Compound	Symmetry	System	Method	Nearest-neighbour distance d$_{NN}$ of Ni (neighbour: As), charge 0 [Å]	Distance of the Ni atom from the lattice site, charge 0 [Å]	Nearest-neighbour distance d$_{NN}$ of Ni (neighbour: As), charge -1 [Å]	Distance of the Ni atom from the lattice site, charge -1 [Å]	Nearest-neighbour distance d$_{NN}$ of Ni (neighbour: As), charge -2 [Å]	Distance of the Ni atom from the lattice site, charge -2 [Å]
ordered Ga$_{0.875}$Al$_{0.125}$As	F$\bar{4}$3m	Ga-site Ni, an ordered alloy, on the 4a site with 4 As neighbours at a mean 2.46 Å	hybrid DFT (HSE06)	2.37	0.07	2.40	0.08	2.33	0.08